[r²SCAN+rVV10] Ru2CsS2 (I4/mmm, tetragonal): ρ = 6.26 g/cc, energy relative to competing phases = -1 meV atom⁻¹, atomisation energy per atom = 4.78 eV per atom, density of states at the Fermi level = 0.26 per eV per atom
[r2SCAN] Nb2Ti2C3 (R-3m, rhombohedral), ISPIN = 1: ρ = 6.26 g/cc, atomisation energy per atom = 7.16 eV per atom, density of states at the Fermi level = 0.32 per eV per atom
[LDA] IrNiBa2 (Amm2, orthorhombic): ρ = 8.16 g/cc, energy relative to competing phases = 86 meV atom⁻¹, density of states at the Fermi level = 0.76 per eV per atom
[r2SCAN] Zn2Hg3Cu10Ge5S20 (C2, monoclinic): ρ = 5.09 g/cc, energy relative to competing phases = 3 meV atom⁻¹, atomisation energy per atom = 3.49 eV per atom